DFT results

Y2Mn2O7 (Fd-3m, no. 227) by r²SCAN+U -> E_f -2.9 eV per atom
Sc2TlP (R-3m, no. 166) by HSE06 -> E_f -1.0 eV per atom